1. LuCuAuIn (F-43m): DFT-PBE volume per atom 19.4 Å³/atom